Ca2AgSb (Fm-3m) by PET-MAD-S 1.6+D3(BJ) (machine-learned potential) => enthalpy of formation -0.76 eV per atom
Fe3CoMn2 (P4/mmm) by MACE-MPA-0 (machine-learned potential) (remark: without LO-TO splitting) => highest Γ-point phonon frequency 230 cm^-1
NaAgHgGeSSe3 (P1), +2% biaxial strain in the (010) plane by DSH+SOC => theoretical Eg^dir 1.575 eV
Si4C3Ge (I-42m) by r2SCAN => theoretical E_gap 0.40 eV
Au2SiS3 (Cc) by GW (G₀W₀@r²SCAN) => theoretical Eg^dir 3.146 eV
ordered In2.5Ga0.5S4 (I-4) by PET-OMAD-S (machine-learned potential) => enthalpy of formation -0.52 eV per atom
chalcopyrite AgGaS2 (I-42d), +1.5% uniaxial strain along [001], other dimensions held by PBEsol => theoretical Eg^dir 0.875 eV [measured: unstrained AgGaS2 (I-42d): band gap = 2.56 eV]
LiCuH (P4/mmm) by optB88-vdW => in-plane ρλ product 8.386 10⁻¹⁶ Ω m², (ρλ)_c 11.62 10⁻¹⁶ Ω m²
Ge2SiC (Pmm2), +1.5% biaxial strain in the (001) plane by r²SCAN+D3(BJ)-ATM (remark: doubtful: the k-mesh, or the interpolation on it, may be too coarse) => energy relative to the unstrained structure 4.758 meV/atom, mean biaxial stress (tension positive) 3.108 GPa
InSiCN (P3m1) by LDA => me* 0.23 m0
LaNiGe (I4_1md) by r2SCAN => near-Fermi-level density of states (DOS, window half-width ≈ 0.2 eV) 0.720 states/eV per atom, ħω_p (directional average) 2.705 eV, intraband plasma frequency ωp (E ∥ ab) 2.906 eV, ħω_p,c 2.250 eV, ρ0λ averaged over transport directions 22.56 10⁻¹⁶ Ω m², in-plane ρλ product 19.01 10⁻¹⁶ Ω m²
CsSrP (P4/nmm) by PET-OMat-S+D3(BJ) (machine-learned potential) => enthalpy of formation -0.76 eV per atom
RbTaSI4 (C2) by optB88-vdW (remark: without LO-TO splitting) => highest Γ-point phonon frequency 446 cm^-1
MoIrCuAl3 (P2/m) by SevenNet-0 (machine-learned potential) => lowest Γ-point phonon frequency excluding acoustic modes (imaginary reported as negative) 76.13 cm^-1
AgCuF6 (R-3), +1.2% biaxial strain in the (11-20) plane by r2SCAN => magnetic moment per atom 0.00 μB/atom
Ba2Ta2O7 (Imma), on the lattice of Ba2Bi2O7 by PBEsol => lowest Γ-point phonon frequency excluding acoustic modes (imaginary reported as negative) -227.2 cm^-1